Computed values

r²SCAN predicts that interstitial Co in TaNb2B4 [Immm] (remark: with the framework broken) has a binding energy of a single interstitial Co atom of -5.86 eV.
r²SCAN gives the point defect Co_{i} in NiGe64 [R-3m] a binding energy of a single interstitial Co atom of -1.98 eV, a ΔV_rel(Co_i) of 11.5 Å3 and a net cell magnetic moment change ΔM for one added Co atom of 1.19 μ_B.
r²SCAN gives the point defect Co_{i} in SrSiO3 [P-1] a binding energy of a single interstitial Co atom of -3.95 eV, a ΔV_rel(Co_i) of 11.4 Å3 and a net cell magnetic moment change ΔM for one added Co atom of 1 μ_B.
r²SCAN gives interstitial Co in HfO2 [Pca21] a binding energy of a single interstitial Co atom of -4.22 eV, a ΔV_rel(Co_i) of 8.5 Å3 and a net cell magnetic moment change ΔM for one added Co atom of 1 μ_B.
r²SCAN gives the point defect Co_{i} in monoclinic CoGe [C2/m] a binding energy of a single interstitial Co atom of -0.58 eV, a ΔV_rel(Co_i) of 7.2 Å3 and a net cell magnetic moment change ΔM for one added Co atom of 2.35 μ_B.
r2SCAN+rVV10 gives the point defect Co_{i} in Cd3HgTe4 [I-42m] (remark: may include the filling of a band) a binding energy of a single interstitial Co atom of -2.57 eV.
r2SCAN+rVV10 gives the point defect Co_{i} in GaGe2Sb [I-42d] a binding energy of a single interstitial Co atom of -2.04 eV, a ΔV_rel(Co_i) of 8.5 Å3 and a net cell magnetic moment change ΔM for one added Co atom of 1.09 μ_B.
r²SCAN gives the point defect Co_{i} in Sc3YO6 [Ia-3] a binding energy of a single interstitial Co atom of -3.75 eV, a ΔV_rel(Co_i) of 7.7 Å3 and a net cell magnetic moment change ΔM for one added Co atom of 1.99 μ_B.
r²SCAN gives the point defect Co_{i} in Zr3Sc5N8 [R-3m] a binding energy of a single interstitial Co atom of -5.88 eV, a ΔV_rel(Co_i) of 14.9 Å3 and a net cell magnetic moment change ΔM for one added Co atom of 0.00 μ_B.
r2SCAN+rVV10 predicts that the point defect Co_{i} in ZnCd2Se2S [Cmc2_1] (remark: may include the filling of a band) has a binding energy of a single interstitial Co atom of -2.81 eV.
revTPSS predicts that the point defect Co_{i} in V2Zr2C3 [C2/m] has a binding energy of a single interstitial Co atom of -2.31 eV, a ΔV_rel(Co_i) of 10.9 Å3 and a net cell magnetic moment change ΔM for one added Co atom of 0.00 μ_B.
r2SCAN+rVV10 gives the point defect Co_{i} in Sn2Zn2Sb3P [C2] a binding energy of a single interstitial Co atom of -1.95 eV, a ΔV_rel(Co_i) of 6.9 Å3 and a net cell magnetic moment change ΔM for one added Co atom of 1 μ_B.
r²SCAN gives the point defect Co_{i} in orthorhombic Fe3B (remark: with one B atom pushed out of its site, with the framework broken) a binding energy of a single interstitial Co atom of -2.98 eV.
r²SCAN predicts that the point defect Co_{i} in Ti5Si2Sb [I4/mcm] has a binding energy of a single interstitial Co atom of -0.98 eV, a ΔV_rel(Co_i) of 11.3 Å3 and a net cell magnetic moment change ΔM for one added Co atom of 0.00 μ_B.
r²SCAN gives the point defect Co_{i} in K2Cs2TeO5 [P4_2/mnm] (remark: with the framework broken) a binding energy of a single interstitial Co atom of -1.37 eV.
r²SCAN predicts that the point defect Co_{i} in Zr2YN3 [I4/mmm] has a binding energy of a single interstitial Co atom of -4.71 eV, a ΔV_rel(Co_i) of 16.6 Å3 and a net cell magnetic moment change ΔM for one added Co atom of 0.00 μ_B.
r²SCAN predicts that the point defect Co_{i} in ZnLa2O4 [Pnma] (remark: with the framework broken) has a binding energy of a single interstitial Co atom of -2.13 eV.
r²SCAN predicts that the point defect Co_{i} in L12 Al3Ti [Pm-3m] has a binding energy of a single interstitial Co atom of -1.16 eV, a ΔV_rel(Co_i) of 13.7 Å3 and a net cell magnetic moment change ΔM for one added Co atom of 0.00 μ_B.
LDA predicts that the point defect Co_{i} in Ta2Ge [Pnma] has a binding energy of a single interstitial Co atom of -1.76 eV, a ΔV_rel(Co_i) of 12.7 Å3 and a net cell magnetic moment change ΔM for one added Co atom of 0.00 μ_B.
r²SCAN gives the point defect Co_{i} in Ga5Gd3O12 garnet (remark: with the framework broken) a binding energy of a single interstitial Co atom of -4.33 eV.
r²SCAN gives the point defect Co_{i} in V2TaC2 [R-3m] a binding energy of a single interstitial Co atom of -1.94 eV, a ΔV_rel(Co_i) of 10.6 Å3 and a net cell magnetic moment change ΔM for one added Co atom of 0.00 μ_B.
r²SCAN predicts that the point defect Co_{i} in Cu4UThSi4 [P4/mmm] has a binding energy of a single interstitial Co atom of -1.04 eV, a ΔV_rel(Co_i) of 9.2 Å3 and a net cell magnetic moment change ΔM for one added Co atom of 1.06 μ_B.
r2SCAN+rVV10 predicts that the point defect Co_{i} in CdNa2Ge2Se6 [Cc] has a binding energy of a single interstitial Co atom of -1.53 eV, a ΔV_rel(Co_i) of 7.9 Å3 and a net cell magnetic moment change ΔM for one added Co atom of 1 μ_B.
r²SCAN predicts that interstitial Co in G-La2Si2O7 [P21/c] has a binding energy of a single interstitial Co atom of -4.02 eV, a ΔV_rel(Co_i) of 5.1 Å3 and a net cell magnetic moment change ΔM for one added Co atom of 1 μ_B.